rhombohedral ZnInGaO$_4$ in #160, N interstitial defect | DD-RSH-CAM (remark: a lower state may be missing; this method missed its lab check on levels) | zero-phonon transition energy for electron capture by the q = +3 defect: 2.46 eV | relaxation energy E$_{rel}$ (electron capture, initial charge +3): 1.62 eV | average vibrational quantum for electron capture by a centre of charge +3: 133 meV | classical electron capture barrier ΔE$_b$ (initial charge +3): 0.11 eV
rhombohedral YOF in #166, O-site S | DD-RSH-CAM (remark: a charge may not be stable; the carriers may be the host's own) | zero-phonon transition energy for hole capture by the q = -1 defect: 7.32 eV | relaxation energy for hole capture in charge state -1: 1.22 eV | average phonon energy for hole capture in charge state -1: 60 meV | Huang–Rhys factor (lower bound) for hole capture in the -1 charge state: 20.2 | classical activation energy for non-radiative capture of a hole by the defect with charge -1: 7.65 eV | emission peak energy for radiative hole capture in charge state -1: 6.10 eV
monoclinic HfO2 in P21/c, interstitial Ta | hybrid DFT (HSE06) (remark: a lower state may be missing; this method missed its lab check on levels) | zero-phonon transition energy for hole capture by the q = +3 defect: 3.05 eV | relaxation energy for hole capture in charge state +3: 0.94 eV | average phonon energy for hole capture in charge state +3: 65 meV | Huang–Rhys factor (lower bound) for hole capture in the +3 charge state: 14.6 | classical activation energy for non-radiative capture of a hole by the defect with charge +3: 1.18 eV | emission peak energy for radiative hole capture in charge state +3: 2.11 eV
h-BN in P63/mmc, interstitial Pd | hybrid DFT (HSE06) (remark: a lower state may be missing; this method missed its lab check on levels) | zero-phonon transition energy for electron capture by the q = +1 defect: 3.99 eV | relaxation energy E$_{rel}$ (electron capture, initial charge +1): 0.55 eV | average vibrational quantum for electron capture by a centre of charge +1: 97 meV | classical electron capture barrier ΔE$_b$ (initial charge +1): 5.45 eV | PL peak position for radiative electron capture by the +1 charge state: 3.45 eV | free-to-bound emission linewidth at room temperature (electron capture in charge state +1): 0.56 eV
ZnTe, N interstitial defect | r2SCAN+rVV10 with HSE06 band edges (remark: a lower state may be missing) | zero-phonon transition energy for electron capture by the q = 0 defect: 1.30 eV | relaxation energy E$_{rel}$ (electron capture, initial charge 0): 0.29 eV | average vibrational quantum for electron capture by a centre of charge 0: 25 meV | classical electron capture barrier ΔE$_b$ (initial charge 0): 0.86 eV | free-to-bound emission linewidth at room temperature (electron capture in charge state 0): 0.30 eV
anatase TiO2 in I41/amd, interstitial Mo | DD-RSH-CAM (remark: a lower state may be missing; an unsure finite-size correction; this method missed its lab check on levels) | zero-phonon transition energy for electron capture by the q = +6 defect: 2.50 eV | relaxation energy E$_{rel}$ (electron capture, initial charge +6): 1.02 eV | average vibrational quantum for electron capture by a centre of charge +6: 94 meV | lower-bound Huang-Rhys factor for capture of an electron by the defect with charge +6: 10.9 | classical electron capture barrier ΔE$_b$ (initial charge +6): 0.53 eV | PL peak position for radiative electron capture by the +6 charge state: 1.47 eV
diamond (C), substitutional Li impurity | DD-RSH-CAM | zero-phonon transition energy for electron capture by the q = 0 defect: 2.97 eV | relaxation energy E$_{rel}$ (electron capture, initial charge 0): 0.17 eV | average vibrational quantum for electron capture by a centre of charge 0: 126 meV | lower-bound Huang-Rhys factor for capture of an electron by the defect with charge 0: 1.3 | classical electron capture barrier ΔE$_b$ (initial charge 0): 11.60 eV | PL peak position for radiative electron capture by the 0 charge state: 2.80 eV
monoclinic ScAl$_7$N$_8$ in #8, O interstitial defect, chemically ordered alloy | r2SCAN with HSE06 band edges (remark: a lower state may be missing) | zero-phonon transition energy for hole capture by the q = -2 defect: 2.93 eV | relaxation energy for hole capture in charge state -2: 1.54 eV | FWHM at room temperature of the luminescence from hole capture by a centre of charge -2: 0.71 eV
2H-WSe$_2$ in #194, W-site Na | hybrid DFT (HSE06) | zero-phonon transition energy for hole capture by the q = -2 defect: 0.93 eV | relaxation energy for hole capture in charge state -2: 0.08 eV | average phonon energy for hole capture in charge state -2: 18 meV | Huang–Rhys factor (lower bound) for hole capture in the -2 charge state: 4.5 | classical activation energy for non-radiative capture of a hole by the defect with charge -2: 2.25 eV | emission peak energy for radiative hole capture in charge state -2: 0.85 eV
HfZrO4 in P-1, Ta on Zr's site, an ordered alloy | r2SCAN with HSE06 band edges (remark: this method missed its lab check on levels) | zero-phonon transition energy for hole capture by the q = 0 defect: 4.52 eV | relaxation energy for hole capture in charge state 0: 0.80 eV | average phonon energy for hole capture in charge state 0: 78 meV | Huang–Rhys factor (lower bound) for hole capture in the 0 charge state: 10.2 | classical activation energy for non-radiative capture of a hole by the defect with charge 0: 4.36 eV | FWHM at room temperature of the luminescence from hole capture by a centre of charge 0: 0.62 eV
ZnO, Zn-site Pb | r2SCAN with HSE06 band edges | zero-phonon transition energy for hole capture by the q = 0 defect: 1.48 eV | relaxation energy for hole capture in charge state 0: 0.62 eV | average phonon energy for hole capture in charge state 0: 47 meV | Huang–Rhys factor (lower bound) for hole capture in the 0 charge state: 13.1 | classical activation energy for non-radiative capture of a hole by the defect with charge 0: 0.30 eV | FWHM at room temperature of the luminescence from hole capture by a centre of charge 0: 0.47 eV
2H-MoS2 in P63/mmc, Zn on Mo's site | r2SCAN+rVV10 with HSE06 band edges | zero-phonon transition energy for hole capture by the q = -2 defect: 1.05 eV | relaxation energy for hole capture in charge state -2: 0.03 eV | FWHM at room temperature of the luminescence from hole capture by a centre of charge -2: 0.09 eV
3C-SiC in #216, C-site Ga | r2SCAN with HSE06 band edges (remark: this method missed its lab check on levels) | zero-phonon transition energy for hole capture by the q = -1 defect: 1.80 eV | relaxation energy for hole capture in charge state -1: 0.33 eV | average phonon energy for hole capture in charge state -1: 78 meV | Huang–Rhys factor (lower bound) for hole capture in the -1 charge state: 4.2 | classical activation energy for non-radiative capture of a hole by the defect with charge -1: 1.63 eV | FWHM at room temperature of the luminescence from hole capture by a centre of charge -1: 0.40 eV
anosovite-type Ta$_3$N$_5$, Ti interstitial defect | DD-RSH-CAM (remark: a lower state may be missing; this method missed its lab check on levels) | zero-phonon transition energy for hole capture by the q = +3 defect: 1.39 eV | relaxation energy for hole capture in charge state +3: 0.77 eV | average phonon energy for hole capture in charge state +3: 53 meV | Huang–Rhys factor (lower bound) for hole capture in the +3 charge state: 14.5 | classical activation energy for non-radiative capture of a hole by the defect with charge +3: 0.13 eV | emission peak energy for radiative hole capture in charge state +3: 0.62 eV
tetragonal GeSi$_3$ in #115, Ge-site Ba, chemically ordered alloy | hybrid DFT (HSE06) (remark: this method missed its lab check on levels) | zero-phonon transition energy for hole capture by the q = -1 defect: 0.54 eV | relaxation energy for hole capture in charge state -1: 0.09 eV | average phonon energy for hole capture in charge state -1: 29 meV | Huang–Rhys factor (lower bound) for hole capture in the -1 charge state: 3.0 | classical activation energy for non-radiative capture of a hole by the defect with charge -1: 0.59 eV | emission peak energy for radiative hole capture in charge state -1: 0.45 eV
trigonal Te in #152, As interstitial defect | DD-RSH-CAM (remark: an unsure finite-size correction; a lower state may be missing; a charge may not be stable; this method missed its lab check on levels) | zero-phonon transition energy for hole capture by the q = 0 defect: 0.27 eV | relaxation energy for hole capture in charge state 0: 0.17 eV | average phonon energy for hole capture in charge state 0: 9 meV | Huang–Rhys factor (lower bound) for hole capture in the 0 charge state: 18.7 | classical activation energy for non-radiative capture of a hole by the defect with charge 0: 0.01 eV